First-principles data

We ran BEEF-vdW on a (11-20)-oriented rhombohedral In4AlN2As3 surface [R3m] (7.8 Å film) and found that its conduction band minimum below the vacuum level is 4.73 eV.

We ran WC on a (100) film of BeCN2 (about 9 Å thick (on the ordered crystal's own axes)) and found that its conduction band minimum below the vacuum level is 2.12 eV.

We ran r2SCAN on a neutral oxygen vacancy (VO) (site 4 of 6) in a sheet of HBiSe2O6 (30-atom cell) (remark: doubtful) and found that its conduction band minimum below the vacuum level is 2.43 eV.

When a sulfur-on-oxygen substitution (SO) in a sheet of Sr2ZnO2I2 (1 in 8) is calculated with r2SCAN, the conduction band minimum below the vacuum level is 3.46 eV.

We ran HSE06 on a sheet of PdSnSe4 and found that its conduction band minimum below the vacuum level is 4.97 eV.

When a (0001)-oriented surface of hexagonal Ca3InN3 (calcium indium nitride) [P6_3/m] (12.5 Å film) is calculated with r2SCAN, the conduction band minimum below the vacuum level is 3.02 eV.

We ran LDA on a sheet of monoclinic ordered W0.2Mo0.8S0.8Se1.2 [Cm] (2 layers) (remark: doubtful) and found that its conduction band minimum below the vacuum level is 4.56 eV.

We ran HISS on a sheet of monoclinic Sn2ZrF8 (tin zirconium fluoride) [C2/m] (2 layers) and found that its conduction band minimum below the vacuum level is 1.67 eV.

When the (100) surface of Zn2SnGeAs4 [I-4] (5.7 Å film) is calculated with HSEsol, the conduction band minimum below the vacuum level is 4.74 eV.

When a sheet of orthorhombic CdSnSCl2 [Cmcm] (2 layers) is calculated with HSE06, the conduction band minimum below the vacuum level is 2.81 eV.

We ran HSE06 on a (0 1 0)-oriented monoclinic double perovskite Sr2InNbO6 surface (8.6 Å film) and found that its conduction band minimum below the vacuum level is 2.76 eV.

We ran r2SCAN+D3(BJ) on a sheet of PtSe2 [R-3m] (3 layers) and found that its conduction band minimum below the vacuum level is 4.65 eV.

When a (1 1 0)-oriented tetragonal Pb3Sn2S3Se2 surface [I4mm] (5.9 Å film) is calculated with PBEsol, the conduction band minimum below the vacuum level is 3.17 eV.

When a (11-20)-oriented rhombohedral In3Al2N2P3 surface [R3m] (5.7 Å film) is calculated with HSE06, the conduction band minimum below the vacuum level is 4.25 eV.

When a (0 0 1)-oriented scheelite-type SrZnF4 surface (11.6 Å film) is calculated with HSE06, the conduction band minimum below the vacuum level is 2.40 eV.

When a (11-20)-oriented trigonal Al2BP2As surface [P3m1] (7.4 Å film) is calculated with r2SCAN, the conduction band minimum below the vacuum level is 4.36 eV.

When the (010) surface of ThZrTiO6 [Cm] (3.9 Å film) is calculated with HISS, the conduction band minimum below the vacuum level is 2.17 eV.

When a (1 1 0)-oriented surface of monoclinic Ti3Te4 (titanium telluride) [C2/m] (7.1 Å film) is calculated with HSE06, the conduction band minimum below the vacuum level is 4.47 eV.

We ran rMGGAC on the (110) surface of BeO [F-43m] (13.4 Å film) and found that its conduction band minimum below the vacuum level is 0.80 eV. When BeO (P63mc) is measured, the electron affinity is 1.5 eV.

We ran LDA on a sheet of As2O3 [P21] (2 layers) and found that its conduction band minimum below the vacuum level is 2.66 eV.

We ran LDA on the (001) surface of ZnGeO3 [Pnma] (5.0 Å film) and found that its conduction band minimum below the vacuum level is 5.04 eV.

When a (1 0 0)-oriented tetragonal Ca2B2SiO7 surface [P-42_1m] (10.6 Å film) is calculated with LDA, the conduction band minimum below the vacuum level is 1.56 eV.

When a (0 1 0)-oriented orthorhombic ordered Cd0.2Hg0.4Zn0.4Se surface [Imm2] (8.3 Å film) is calculated with LDA, the conduction band minimum below the vacuum level is 4.53 eV.

When a (1 0 0)-oriented surface of monoclinic Ca3Ag2F8 (calcium silver fluoride) [P2/m] (13.3 Å film) is calculated with PBEsol, the conduction band minimum below the vacuum level is 3.69 eV.

We ran PBEsol on the (010) surface of Ag2TlAsS4 [I222] (10.1 Å film) and found that its conduction band minimum below the vacuum level is 4.40 eV.

When the (100) surface of PdAgO2 [C2/m] (11.5 Å film) is calculated with MS0, the conduction band minimum below the vacuum level is 3.91 eV.

When the (001) surface of Rb2Te5 [C2/m] (10.2 Å film) is calculated with PBEsol, the conduction band minimum below the vacuum level is 2.75 eV.

We ran r2SCAN on a (11-20)-oriented rhombohedral ordered AlP0.4As0.2Sb0.4 surface [R3m] (4.1 Å film) and found that its conduction band minimum below the vacuum level is 3.66 eV.

When a (10-10)-oriented surface of trigonal MgAgCl3 (magnesium silver chloride) [P-31m] (5.7 Å film) is calculated with r2SCAN, the conduction band minimum below the vacuum level is 3.74 eV.

We ran r2SCAN+SOC on a (0 1 0)-oriented α-osmium tetraphosphide surface (4.7 Å film) and found that its conduction band minimum below the vacuum level is 5.08 eV.

When a (1 0 0)-oriented surface of orthorhombic InAl2As3 (indium aluminum arsenide) [Pmn2_1] (6.2 Å film) is calculated with PBEsol, the conduction band minimum below the vacuum level is 4.90 eV.

When a (0 1 0)-oriented double perovskite Ca2NiWO6 surface (11.0 Å film) is calculated with PBEsol, the conduction band minimum below the vacuum level is 4.65 eV.